Calculated properties

Calculations on a neutral missing Ga atom (v$_{\mathrm{Ga}}$) (site 3 of 3) in Ga$_3$Al$_3$P$_4$As$_2$ (Cm) (supercell of 36 atoms) with PBEsol+SOC (remark: doubtful) yield a net spin moment of the cell of 1.058 μB.
Calculations on a neutral missing F atom (v$_{\mathrm{F}}$) in TlTaF$_6$ (R$\bar{3}$m) (supercell of 24 atoms) with r²SCAN yield a net spin moment of the cell of 0.999 μB and a largest spin moment on one atom of 0.569 μB.
With r2SCAN+rVV10, we obtain for Se at the I position (Se$_{\mathrm{I}}$) in SrH$_4$O$_2$I$_2$ (C2/m) (site fraction 1/6) a net spin moment of the cell of 1 μB and a largest spin moment on one atom of 0.588 μB.
Calculations on a neutral missing Mg atom (v$_{\mathrm{Mg}}$) (site 2 of 2) in Mg$_2$ZrSnO$_6$ (R3) (supercell of 40 atoms) with GGA-PBEsol yield a net spin moment of the cell of 2 μB and a largest spin moment on one atom of 0.248 μB.
With rSCAN, we obtain for a neutral missing Sc atom (v$_{\mathrm{Sc}}$) in ScAl$_5$N$_6$ (P$\bar{4}$m2) (supercell of 48 atoms) a net spin moment of the cell of 1 μB and a largest spin moment on one atom of 0.172 μB.
Calculations on a neutral missing H atom (v$_{\mathrm{H}}$) (site 1 of 2) in N$_2$H$_3$I$_3$ (P2$_1$/m) (supercell of 32 atoms) with rev-vdW-DF2 yield a net spin moment of the cell of 1 μB and a largest spin moment on one atom of 0.376 μB.
Calculations on Ag at the Sc position (Ag$_{\mathrm{Sc}}$) in wolframite-type ScTaO$_4$ (site fraction 1/4) with vdW-DF-C09 yield a net spin moment of the cell of 1.978 μB and a largest spin moment on one atom of 0.710 μB.
Calculations on Mn at the Cu position (Mn$_{\mathrm{Cu}}$) in BaCu$_2$O$_2$ (I4$_1$/amd) (site fraction 1/12) with AM05 yield a net spin moment of the cell of 4 μB and a largest spin moment on one atom of 3.815 μB.
Calculations on a neutral H interstitial in IrCoGa2 (Fm-3m) (32-atom cell) with r²SCAN (remark: doubtful) yield a net spin moment of the cell of 7.767 μB.
With r²SCAN, we obtain for N at the O position (N$_{\mathrm{O}}$) (site 1 of 4) in Gd$_3$SbO$_7$ (Cmcm) (site fraction 1/28) a net spin moment of the cell of 85 μB and a largest spin moment on one atom of 6.933 μB.
Calculations on a neutral missing Sb atom (v$_{\mathrm{Sb}}$) in Ga$_4$PAs$_2$Sb (Amm2) (supercell of 32 atoms) with AM05 (remark: doubtful: the moment doesn't fit the electron count, so bands are partly filled on this k-mesh) yield a net spin moment of the cell of 0.634 μB and a largest spin moment on one atom of 0.128 μB.
With GGA-PBEsol, we obtain for vanadium at the Sr position in rock-salt SrO (site fraction 1/16) a net spin moment of the cell of 3 μB and a largest spin moment on one atom of 2.460 μB.
Calculations on As at the O position (As$_{\mathrm{O}}$) in SbFeO$_2$F$_2$ (C2/c) (site fraction 1/12) with r2SCAN+rVV10 (remark: doubtful: the moment doesn't fit the electron count, so bands are partly filled on this k-mesh) yield a net spin moment of the cell of 0.816 μB and a largest spin moment on one atom of 3.961 μB.
With LDA, we obtain for Bi at the Se position (Bi$_{\mathrm{Se}}$) (next to 1 Ga and 2 In) in In$_3$GaSe$_2$S$_2$ (Cm) (site fraction 1/6) (remark: doubtful) a net spin moment of the cell of 0.297 μB and a largest spin moment on one atom of 0.137 μB.
With PBEsol+D3, we obtain for a neutral As vacancy (site 3 of 4) in a sheet of SiAs2 (48-atom cell) (remark: doubtful) a net spin moment of the cell of 0.000 μB and a largest spin moment on one atom of 0.000 μB.
With r²SCAN, we obtain for As at the S position (As$_{\mathrm{S}}$) in tetragonal YSF (site fraction 1/8) a net spin moment of the cell of 1 μB and a largest spin moment on one atom of 0.501 μB.